low-k organosilicate glass (SiCOH) with a 2:3 CH3:Si ratio (Si₂₇C₁₈O₄₅H₅₄ supercell), one CH4 molecule, at the migration bottleneck of one glass model, centred 1.4 Å from the nearest atom before gas insertion, tightest contact 2.01 Å from guest H to host H; PBE0-D3(BJ) on r2SCAN+rVV10 geometries (remark: not checked against measurements; the glass is a bond-switching model; what the saddle joins is unconfirmed; the barrier is only a lower bound for its path; one of the path's saddles is unconfirmed, so the barrier may be too low; a lower path may be missing); barrier to permeation (highest point of the easiest path through the glass, relative to the free gas): 0.45 eV; barrier to diffusion (highest point of the easiest path through the glass, relative to the lowest site): 0.70 eV
non-crystalline SiO₂ of normal mass density from a bond-switching simulation, one CH4 molecule, in the ring of 8 Si and 8 O forming one cell's limiting constriction, whose centre lies 2.13 Å from the nearest atom of the undistorted network, shortest contact 2.18 Å for H···O; rev-vdW-DF2 on r2SCAN+rVV10 geometries (remark: not checked against measurements; the glass is a bond-switching model); barrier to permeation (highest point of the easiest path through the glass, relative to the free gas): 1.44 eV; barrier to diffusion (highest point of the easiest path through the glass, relative to the lowest site): 1.71 eV
B/P co-doped amorphous silica (3 B and 2 P per 14 Si, Si₂₈B₆P₄O₇₅ supercell), one HCl molecule, site: bottleneck of one cell, ring atoms: 8 Si, 2 B, 1 P, 11 O, center to nearest atom of undisturbed glass: 1.31 Å, closest contact: H–O 2.19 Å; PBE0-D3(BJ) on r2SCAN+rVV10 geometries (remark: not checked against measurements; the glass is a bond-switching model; for the intact gas, which may also react with the glass); barrier to permeation (highest point of the easiest path through the glass, relative to the free gas): 1.30 eV; barrier to diffusion (highest point of the easiest path through the glass, relative to the lowest site): 1.70 eV
hydrogenated amorphous silicon-carbon alloy (a-SiC:H) with 42 at.% H (model composition Si₄₀C₄₄H₆₀), one HCl molecule, bottleneck of the migration path in one cell (ring of 10 Si, 10 C), centred 1.63 Å from the nearest unperturbed host atom, with a shortest contact of 1.46 Å between H and H; PBE0-D3(BJ) on r2SCAN+rVV10 geometries (remark: not checked against measurements; the glass is a bond-switching model; for the intact gas, which may also react with the glass); barrier to permeation (highest point of the easiest path through the glass, relative to the free gas): 1.99 eV; barrier to diffusion (highest point of the easiest path through the glass, relative to the lowest site): 2.52 eV